Calculated properties

LaCoH5 [Immm, no. 71], P = 8 GPa by DFT-r2SCAN → density of states within about 0.2 eV of the Fermi energy 0.098 states/eV per atom
TiCo4Ir3 [I4/mmm, no. 139], P = 9 GPa by DFT-r2SCAN (remark: doubtful) → density of states within about 0.2 eV of the Fermi energy 0.737 states/eV per atom, spin polarisation of the electronic states near the Fermi level -44.29 %, largest local magnetic moment (spin contribution) 1.956 μ_B
EuNi2In2 [C2/m, no. 12] by DFT-PBEsol → density of states within about 0.2 eV of the Fermi energy 1.337 states/eV per atom, spin polarisation of the electronic states near the Fermi level 54.03 %, G_Hill 29.54 GPa, Young's modulus E in the Hill approximation 78.53 GPa, largest local magnetic moment (spin contribution) 6.691 μ_B, Poisson's ratio (Voigt–Reuss–Hill average) 0.329
Ti4RuPd [P4/mmm, no. 123] by SCAN → density of states within about 0.2 eV of the Fermi energy 0.657 states/eV per atom
Sn2VS3Te3 [P3m1, no. 156] by r2SCAN+rVV10 → density of states within about 0.2 eV of the Fermi energy 0.473 states/eV per atom, spin polarisation of the electronic states near the Fermi level 43.25 %, largest local magnetic moment (spin contribution) 1.743 μ_B
Rb2IrBr5 [P4/mmm, no. 123], constrained to the Cs2IrBr5 lattice by DFT (LDA) → density of states within about 0.2 eV of the Fermi energy 0.724 states/eV per atom
TiSiGe [Amm2, no. 38], (010)-plane biaxial strain: +0.75% by DFT-HSE06 → density of states within about 0.2 eV of the Fermi energy 0.173 states/eV per atom
VSnS2Se2 [P-3m1], on the lattice of NbSnS2Se2 by rev-vdW-DF2 → density of states within about 0.2 eV of the Fermi energy 0.300 states/eV per atom, spin polarisation of the electronic states near the Fermi level 78.50 %, largest local magnetic moment (spin contribution) 1.173 μ_B
Co3Ge2Te2 [R-3m, no. 166] by DFT-PBEsol → density of states within about 0.2 eV of the Fermi energy 1.004 states/eV per atom, spin polarisation of the electronic states near the Fermi level -26.57 %, largest local magnetic moment (spin contribution) 0.185 μ_B
Zr4PSe5 [C2/m, no. 12], +2.4% biaxial strain parallel to (001), zero out-of-plane strain by GFN1-xTB (tight binding) → density of states within about 0.2 eV of the Fermi energy 3.951 states/eV per atom, strain energy E_s 12.28 meV per atom, mean in-plane stress σ_∥ (positive = tensile) 2.973 GPa
AlB2-type WB2 [P6/mmm] by r2SCAN+SOC → density of states within about 0.2 eV of the Fermi energy 0.441 states/eV per atom
Hf2SnS5Te [P3m1, no. 156], (0001)-plane biaxial strain: +4.5% by DFT-r2SCAN (remark: doubtful: the average over energy may be far from the value at the Fermi level itself, and can even change the other way) → density of states within about 0.2 eV of the Fermi energy 0.059 states/eV per atom